BiTe2 (C2/m)
functional: GGA-PBEsol
volume: 32 Å³ per atom

TiHfSb (I4/mmm)
functional: GGA-PBEsol
elastic constant C33: 219.6 GPa
elastic constant C44: 17.45 GPa
Poisson's ratio (Hill average): 0.378
longitudinal speed of sound in a polycrystal: 4.004 km/s
transverse speed of sound in a polycrystal: 1.771 km/s
elastic Debye temperature: 218.8 K

PbOsNbLi (F-43m)
functional: GGA-PBEsol
volume: 16 Å³ per atom

RhIrCa (Imma)
functional: HSE
remark: without LO-TO splitting
highest zone-center phonon: 239 cm⁻¹

In2Sc2YN5 (Cm), +4.5% biaxial strain in the (001) plane
functional: GGA-PBEsol
lowest optical phonon at the zone centre (negative if imaginary): 84.25 cm⁻¹
mean electronic relative permittivity: 9.755
long-wavelength refractive index (mean over directions): 3.123

As2O3 (R3m)
functional: HSE06+BSE
binding energy of the lowest direct exciton: 0.503 eV
energy of the lowest bright exciton: 4.031 eV
refractive index at 589 nm with excitons: 1.986
experiment: As2O3 (phase not stated): refractive index = 1.755 (single crystal, at 589 nm)

ZnCaOS (P6_3mc)
functional: BLYP
calculated smallest direct gap: 3.071 eV
experiment: band gap = 3.7 eV (hexagonal)

ZrMo2Te6 (P-31m)
functional: rVV10
volume: 28 Å³ per atom

ordered Pd4Sn0.5Ge0.5 (C2/m)
functional: r²SCAN
mean distance from Sn to its 8 nearest neighbours: 2.600 Å
mean distance from Ge to its 8 nearest neighbours: 2.507 Å

NbZr2YO8 (I-4)
functional: GGA-PBEsol
remark: without LO-TO splitting
highest zone-center phonon: 771 cm⁻¹

Co2Al5 (C2/m)
functional: HSE
density of states within about 0.2 eV of the Fermi level: 0.243 states/eV per atom

WCo3Al2 (P4/mmm), +1.5% biaxial strain in the (001) plane, other dimensions held
functional: HSE
lowest optical phonon at the zone centre (negative if imaginary): 116.5 cm⁻¹

Al2GaIn3Sb6 (Pmm2)
functional: HSE
electron effective mass: 0.05 electron masses

In4NAs3 (P3m1), at 1.5 GPa
functional: TM
calculated band gap: 0.0 eV

CaAuSi (Pmma)
functional: GGA-PBEsol
remark: doubtful
density of states within about 0.2 eV of the Fermi level: 0.316 states/eV per atom

BiY2SbS6 (Pm)
functional: r²SCAN
remark: doubtful
hole mass (harmonic mean over directions): 0.733 m_e